First-principles data

At the DFT (r2SCAN) level, BaIr5B3 [P4/nbm, #125] shows a ΔHf of -0.1 eV per atom. At the r²SCAN+U level, CaFeRuO4 [Pmc2_1, #26] shows a crystal density of 5.74 g/cm^3, an energy above the convex hull of competing phases of 56 meV atom⁻¹ and an electronic DOS g(EF) of 0.08 per eV per atom. At the r²SCAN+rVV10 level, CuSb [P6_3/mmc, #194] shows a crystal density of 8.10 g/cm^3, a cohesive energy Ec of 3.43 eV per atom and an electronic DOS g(EF) of 0.439 per eV per atom. According to r²SCAN+rVV10, Ga2TiS5 [Cm, #8] has a mean atomic volume of 21 Å³ per atom. According to BEEF-vdW against the same mixture relaxed again, Nb7Ge [F4_132, #210] (compare: mixture) has a BEEF-vdW decomposition energy ΔEd (compound minus competing-phase mixture) of 0.0 meV atom⁻¹. According to DFT (r2SCAN), CuMgMo2N3 [P-3m1, #164] has a crystal density of 7.36 g/cm^3, an energy above the convex hull of competing phases of 77 meV atom⁻¹, a cohesive energy Ec of 5.15 eV per atom and an electronic DOS g(EF) of 0.15 per eV per atom. According to DFT (r2SCAN), Cd8Os3Nb5O28 [R-3m, #166] has a net spin moment of 0.0 μ_B/atom. According to r²SCAN+rVV10, CuNiFeKrS4 [C2/m, #12] has a mean atomic volume of 20 Å³ per atom. According to DFT (r2SCAN), TlZr2O2(105) surface [I4/mmm, #139] has a vacuum work function of 3.8 eV. According to r²SCAN+U, Cu3GeSi2O9 [Pmma] has a mean atomic volume of 12 Å³ per atom. At the hybrid DFT (HSE06) level, SnOF2 [Immm, #71] shows a computed energy band gap of 4.3 eV. According to DFT (r2SCAN), TcN [Pm-3m] has a bulk elastic modulus of 350 GPa. At the DFT (r2SCAN) level, TiNbFe4Sn2(100) surface [P4/mmm, #123] shows a specific surface energy of 1.7 J m-2. At the r²SCAN+U level, Cu2NiF8 [P2_1, #4] shows a crystal density of 4.67 g/cm^3 and an energy above the convex hull of competing phases of 21 meV atom⁻¹. According to r²SCAN+U+rVV10, HoCoFeCl7 [C2/m, #12] has a ΔHf of -1.7 eV per atom. According to r²SCAN+rVV10, Ti2VSiP5 [Pnma, #62] has a cohesive energy Ec of 4.96 eV per atom and an electronic DOS g(EF) of 0.172 per eV per atom.